Computed values

CHf (Fm-3m), F interstitial migration, kick-out ground state F_C, highest-energy saddle point of three-dimensional diffusion, 1 C nearest neighbours by DFT-r2SCAN -> shortest F-C interatomic distance 1.52 angstrom, distance between the F atom and the closest C site of the perfect lattice 1.09 angstrom, jump length of F 1.33 angstrom